DFT results

zinc tin nitride (ZnSnN₂) in R3m, on the lattice of ZnGeN2 by GGA-PBEsol -> mean nearest-neighbor separation 1.931 angstrom, average Sn-site bond length (4 nearest neighbors) 2.001 angstrom
BiSb₃Te₆ in Pm, -3% uniaxial strain along [010], other dimensions held by PBE+D3(BJ) -> mean nearest-neighbor separation 3.014 angstrom, shortest Sb nearest-neighbour distance 2.974 angstrom, longest Sb bond length in the first coordination shell 3.193 angstrom
SnPbSi2Ge4 in Fmm2, -4.5% biaxial strain in the (001) plane, other dimensions held by GGA-PBEsol -> mean nearest-neighbor separation 2.425 angstrom, shortest Pb nearest-neighbour distance 2.559 angstrom, longest Pb bond length in the first coordination shell 2.597 angstrom
KSbN₂O₈ in R3̄, +3% biaxial strain in the (0001) plane, other dimensions held by GGA-PBE -> mean nearest-neighbor separation 1.566 angstrom, shortest N nearest-neighbour distance 1.241 angstrom, longest N bond length in the first coordination shell 1.241 angstrom